r2SCANh, of the electrons alone, at long wavelengths run on ordered Ba₀.₂Sr₀.₈O (R-3m, #166) finished: linear birefringence = 0.000, index of refraction = 1.863
r2SCAN, of the electrons alone, at long wavelengths run on ScInTe3 (R3m) finished: linear birefringence = 0.001, index of refraction = 3.118
r2SCAN0, of the electrons alone, at long wavelengths run on La₃In₅O₁₂ (Ia-3d, #230) finished: linear birefringence = 0.000, index of refraction = 1.936
r2SCANh, of the electrons alone, at long wavelengths run on Ti₃W₂O₁₂ (Pbcn, #60) finished: linear birefringence = 0.058, index of refraction = 2.063
r2SCAN, of the electrons alone, at long wavelengths run on Cd3Al2Ge3O12 (Ia-3d) finished: linear birefringence = 0.000, index of refraction = 1.916; vs experiment: refractive index 1.908 (at 589 nm)
r2SCAN, of the electrons alone, at long wavelengths run on GaGeO₃ (P-31m, #162) finished: linear birefringence = 0.077, index of refraction = 1.926
HSE06, on the structure from r2SCAN+U, of the electrons alone, at long wavelengths run on Magnéli phase tetravanadium heptoxide finished: linear birefringence = 1.601, index of refraction = 3.367
r2SCAN, of the electrons alone, at long wavelengths run on barium zinc niobate (P-3m1, #164) finished: linear birefringence = 0.025, index of refraction = 2.174
r2SCAN, of the electrons alone, at long wavelengths run on pyrochlore samarium dititanate finished: linear birefringence = 0.000, index of refraction = 2.344
HSE06, of the electrons alone, at long wavelengths run on Bi₂CdO₄ (I4₁/amd, #141) finished: linear birefringence = 0.054, index of refraction = 2.055
r2SCAN, of the electrons alone, at long wavelengths run on Ag₂MgSiS₄ (I-42m, #121) finished: linear birefringence = 0.147, index of refraction = 2.304
HSE06, on the structure from r2SCAN+U, of the electrons alone, at long wavelengths run on Ba₂Ni(OH)₆ (P2₁/c, #14) finished: linear birefringence = 0.010, index of refraction = 1.729